- molybdenum (Mo) (Im-3m, no. 229), Ru-S complex formed by replacing two Mo atoms with one Ru and one S, supercell with 108 lattice sites: PBEsol on rescaled r2SCAN geometries (remark: not checked against measurements; only an order of magnitude, with no vibrational entropy) log10 of the equilibrium pairing constant (the pairs' concentration over the product of the lone atoms', all per host atom, in dilute solution at 100 °C) 5.4, log10 of the equilibrium pairing constant (the pairs' concentration over the product of the lone atoms', all per host atom, in dilute solution at 400 °C) 3.3